crystal; system; method; remark; result
Zn on Al's site near the interface of amorphous Al2O3 on amorphous InGaZn4O7; 5.1 Å into the amorphous Al2O3 from interface 2, at a site bonded to 5 O; TASK; "one site in one model; a metastable level in HSE06; includes a wider rearrangement of the stack; involves a charge at which the stack's own anions bond to each other; not converged with the cell's size; the same calculation in HSE06 missed its lab check"; thermodynamic transition level ε(+1/0) relative to the valence band maximum of amorphous InGaZn4O7 1.00 eV
C on O's site with added H near the interface of amorphous HfO2 on amorphous InGaZn4O7; 3.7 Å into the amorphous InGaZn4O7 from interface 1; TASK; "one site in one model; one charge is only metastable; the passivant doesn't stay bonded at the defect; includes a wider rearrangement of the stack; an unsure charge correction; the same calculation in HSE06 missed its lab check"; "thermodynamic transition level ε(+7/+5) relative to the valence band maximum of amorphous InGaZn4O7 -1.11 eV; thermodynamic transition level ε(+5/+4) relative to the valence band maximum of amorphous InGaZn4O7 4.32 eV"